Computed values

Q: What does r2SCAN+D3(BJ) give for tellurium-I (remark: doubtful: the gap is so narrow that the bands may be inverted)?
A: The electron effective mass is 0.06 m0.
As measured, Te (P3121) has an electron mass of 0.08 m_e.

Task: estimate the LDA result for InB5N6 in Cm.
Answer: electron effective mass 0.69 m0